Simulation summary

Rh(EtCp)(CO)2/O₃ thermal ALD process for Rh on Rh(111), doses: 10 Pa for 2 s then 100 Pa for 10 s, with 5 s purges
functional: a mean-field microkinetic model on optB88-vdW//rev-vdW-DF2 (worse than guessing on published processes)
remark: this model missed its lab check; the model has no sink for the precursor's carbon, so any that stays limits growth; unlimited, CVD-like growth from an endless supply of gas, with solid C favoured
net growth per cycle (GPC) of Rh at 400 °C: 92 atoms/nm²